Computed values

r²SCAN predicts that orthorhombic tin monosulfide in Pnma (-1.5% uniaxial deformation along [010]) has a calculated band gap of 1.10 eV. As measured, unstrained SnS (Pnma) has a band gap of 1.09 eV.
r2SCANh gives rhombohedral Sb$_2$Se$_2$Te in R3m (-3% uniaxial deformation along [0001]) a calculated band gap of 0.57 eV.
HISS predicts that At2Cl in C2 has a calculated band gap of 1.88 eV.
r²SCAN predicts that GaBr2I in P63/mmc has a calculated band gap of 1.21 eV.
HSE gives monoclinic Cd$_5$MgTe$_6$ in Pm a calculated band gap of 1.77 eV.
HISS gives HfW2VC4 in P4/mmm (on the lattice of HfTa2VC4) a calculated band gap of 0.00 eV.
HSE gives tetragonal Al$_2$NiPtCu$_2$ in P4mm a calculated band gap of 0.00 eV.
HSEsol+SOC predicts that tetragonal Al$_4$NAs$_2$Sb in I-4 (using the Ga$_4$NAs$_2$Sb cell parameters) has a calculated band gap of 0.56 eV.
HSE predicts that orthorhombic AgLaSrSSe$_2$ in Cmcm has a calculated band gap of 2.37 eV.
HSE gives hexagonal lithium arsenide in P6$_3$/mmc a calculated band gap of 1.19 eV.
WC gives CaCN2 in C2/m a calculated band gap of 3.68 eV.
HSE gives monoclinic K$_5$H$_4$F in C2/m a calculated band gap of 4.88 eV.
AM05+U gives Cu2CdSiS2Te2 in C2 (-2% uniaxial strain along [001]) a calculated band gap of 0.94 eV.
TPSS gives monoclinic Cd$_2$BaC$_3$N$_6$ in C2/m a calculated band gap of 2.71 eV.
r²SCAN predicts that monteponite (cadmium oxide) (-2.25% equibiaxial strain in (110)) (remark: doubtful: the gap is so narrow that the bands may be crossed or inverted) has a calculated band gap of 0.06 eV. Experiment gives unstrained CdO (Fm-3m) an optical gap of 2.5 eV (direct).
HSE predicts that hexagonal Zn$_6$AgZr$_2$ in P6/mmm has a calculated band gap of 0.00 eV.